delafossite CuCoO2 (R-3m) by DFT (r2SCAN) → compression modulus 206 GPa
rutile MnO2 by DFT (r2SCAN) → compression modulus 256 GPa [lab value: bulk modulus = 260 GPa (pyrolusite, isothermal)]
Ta2Se (C2/m) by DFT (r2SCAN) → compression modulus 143 GPa
lukkulaisvaaraite (Ag2Pd14Te9) by DFT (PBEsol) → compression modulus 119 GPa
orthorhombic Fe3B by DFT (r2SCAN) → compression modulus 211 GPa
Sb2Si2Te5 (P-3m1) by r2SCAN+D4 → compression modulus 34 GPa
BaMg2 (P63/mmc) by DFT (r2SCAN) → compression modulus 23 GPa
Sc4MgIn3 (Pmma) by DFT (r2SCAN) → compression modulus 68 GPa